{"formula": "KMnCl3", "sg": "P21/m", "case": "neutral interstitial F, 30-atom cell, from the pure elements", "xc": "r²SCAN+rVV10", "remark": "not the ground state; doubtful: it includes the strain energy of another functional's geometry", "defect formation energy [eV]": -2.59}
{"formula": "ScHf2Al9", "sg": "P4/mmm", "case": "neutral interstitial B, 24-atom cell, from the pure elements", "xc": "r²SCAN+SOC", "remark": "doubtful: it includes the strain energy of another functional's geometry", "defect formation energy [eV]": 1.38}
{"formula": "Rb2GeAs2", "sg": "Ibam", "case": "neutral Rb vacancy, 30-atom cell, from the pure elements", "xc": "AM05", "remark": "doubtful: it includes the strain energy of another functional's geometry", "defect formation energy [eV]": 1.69}
{"formula": "Pb4F7I", "sg": "Cmcm", "case": "neutral I-on-Pb antisite (8-fold site), 24-atom cell, from the pure elements", "xc": "r²SCAN+rVV10", "remark": "doubtful: the cell's symmetry or starting geometry may have kept it from a lower structure", "defect formation energy [eV]": 6.02}
{"formula": "M'-type LuTaO4", "case": "neutral O self-interstitial, 24-atom cell, from the pure elements", "xc": "DFT (r2SCAN)", "defect formation energy [eV]": 1.45}
{"formula": "Ba2Sr7", "sg": "P-31m", "case": "neutral interstitial H, 27-atom cell, Ba-rich", "xc": "DFT-PBEsol", "remark": "doubtful", "defect formation energy [eV]": -0.91}
{"formula": "Cd3Hg4ZnS8", "sg": "Pm", "case": "neutral interstitial Cu, 32-atom cell, from the pure elements", "xc": "PET-OMAD-S (machine-learned potential)", "defect formation energy [eV]": 0.89}
{"formula": "KH3Cu2P2O8F2", "sg": "C2/m", "case": "neutral O monovacancy (site 1 of 3), 36-atom cell, from the pure elements", "xc": "DFT-PBEsol", "defect formation energy [eV]": 2.88}